Simulation summary

We ran HSE06 on a neutral Zr-on-Hf antisite in HfZr3Sn2N2 (space group P3m1) (32-atom cell, from the pure elements) (remark: doubtful: it includes the strain energy of another functional's geometry) and found that its ΔE$_f$ is -0.32 eV.

We ran PBEsol on the point defect H$_{\mathrm{i}}^{0}$ in Al$_5$InN$_5$P (space group Cm, No. 8) (36-atom cell, from the pure elements) and found that its ΔE$_f$ is 1.67 eV.

When the point defect Mg$_{\mathrm{In}}^{0}$ in intermetallic Mg$_9$In$_4$ (space group I4/m, No. 87) (39-atom cell, Mg-rich) is calculated with r2SCAN+SOC (remark: doubtful: it includes the strain energy of another functional's geometry), the ΔE$_f$ is 0.03 eV.

We ran r2SCAN on the point defect O$_{\mathrm{i}}^{0}$ in Hf$_8$CN$_5$ (space group Cm, No. 8) (28-atom cell, from the pure elements) (remark: doubtful) and found that its ΔE$_f$ is -5.24 eV.

We ran LDA on the point defect V$_{\mathrm{Zn}}^{0}$ (site 1 of 2) in Zn$_3$GeSb$_4$ (space group I$\bar{4}$2m, No. 121) (32-atom cell, from the pure elements) (remark: doubtful: it includes the strain energy of another functional's geometry) and found that its ΔE$_f$ is 1.66 eV.

When the point defect V$_{\mathrm{In}}^{0}$ (site 1 of 2) in GaIn$_4$B$_2$As$_7$ (space group Imm2, No. 44) (28-atom cell, from the pure elements) is calculated with SOGGA (remark: doubtful: it includes the strain energy of another functional's geometry), the ΔE$_f$ is 2.38 eV.

When a neutral Cu-on-Au antisite in PtAu2Cu4 (space group I4/mmm) (28-atom cell, from the pure elements) is calculated with HSE06 (remark: doubtful: it includes the strain energy of another functional's geometry), the ΔE$_f$ is 0.20 eV.

We ran HSE06 on the point defect Ga$_{\mathrm{Sb}}^{0}$ (site 2 of 6) in ordered In$_{0.875}$Ga$_{0.125}$Sb (space group Pmm2, No. 25) (32-atom cell, from the pure elements) (remark: doubtful: it includes the strain energy of another functional's geometry) and found that its ΔE$_f$ is 1.76 eV.

We ran PET-OMAD-S (machine-learned potential) on the point defect N$_{\mathrm{i}}^{0}$ in ZrHf$_4$C$_4$N (space group R3m, No. 160) (40-atom cell, from the pure elements) and found that its ΔE$_f$ is 2.33 eV.

We ran HSE06 on a neutral Sc vacancy in ScIrRh6 (space group Fm-3m) (32-atom cell, from the pure elements) (remark: doubtful: it includes the strain energy of another functional's geometry) and found that its ΔE$_f$ is 4.71 eV.

When the point defect Sn$_{\mathrm{Pd}}^{0}$ (site 5 of 5) in intermetallic TiPd$_{12}$Sn$_3$ (space group P4/mmm, No. 123) (32-atom cell, from the pure elements) is calculated with SevenNet-0 (machine-learned potential), the ΔE$_f$ is 0.23 eV.

When the point defect V$_{\mathrm{Ga}}^{0}$ (site 3 of 3) in intermetallic Sr$_2$IrPt$_3$Ga$_4$ (space group P$\bar{4}$m2, No. 115) (30-atom cell, from the pure elements) is calculated with PBEsol (remark: doubtful: it relaxed to a cell whose proportions differ from the given one's by over 8%), the ΔE$_f$ is 2.43 eV.